DFT (r2SCAN) gives K2Cd2STeSe (space group Cm) (+1.5% biaxial strain in the (001) plane, other dimensions held) an average electron effective mass of 0.23 m0.

mBEEF predicts that CuS2C2O6H6 (space group P-1) (remark: doubtful) has an average electron effective mass of 4.73 m0.

DFT (PBEsol) predicts that TlLi2BiCl6 (space group R-3) (under an applied pressure of 1 GPa) has an average electron effective mass of 0.69 m0.

r²SCAN+rVV10 predicts that BaCaMnO4 (space group I4mm) (+1.5% [001] uniaxial strain) (remark: doubtful) has an average electron effective mass of 0.41 m0.

optB88-vdW predicts that C20H17ClN2O4 (space group P1) (at 8 GPa) (remark: doubtful) has an average electron effective mass of 3.43 m0.

DFT (r2SCAN) gives Rb2Ag2ZrSe4 (space group C222) an average electron effective mass of 0.38 m0.

HSE06+D3 gives C3FN (space group P21/m) (at 3 GPa) an average electron effective mass of 1.22 m0.

DFT (PBEsol) predicts that LaY2O4I (space group P4/mmm) has an average electron effective mass of 0.92 m0.

DFT (PBEsol) gives Mg6SeS2Te3 (space group P31m) ((0001) in-plane biaxial strain of +0.5%) an average electron effective mass of 0.22 m0.

DFT (r2SCAN) gives LaAlSiO (space group P63mc) (at 7.5 GPa) an average electron effective mass of 0.30 m0.

LMBJ gives Pb3HgSSe3 (space group Pm) an average electron effective mass of 0.44 m0.

mBJ predicts that ecandrewsite (zinc metatitanate) (ε_biax = +3% in the (0001) plane, all other strains zero) has an average electron effective mass of 3.09 m0.

PBEsol+D3(BJ) predicts that LaSO (space group Cmce) (ε_biax = -3.6% in the (010) plane, all other strains zero) has an average electron effective mass of 0.61 m0.

AK13 predicts that C18H8N4O2 (space group C2/m) (remark: doubtful) has an average electron effective mass of 3.27 m0.

DFT (PBEsol) predicts that HgIn4P4Se (space group R3m) (in the unit cell of HgIn4P4S) has an average electron effective mass of 0.03 m0.

hybrid DFT (HSE06) predicts that WO3 (tungstic oxide) (space group Pbcn) (+3.6% [001] uniaxial strain, lateral dimensions fixed) has an average electron effective mass of 0.42 m0. In experiments on unstrained WO3 (P21/c), the electron mass is 0.9 m_e (298 K, approximate value).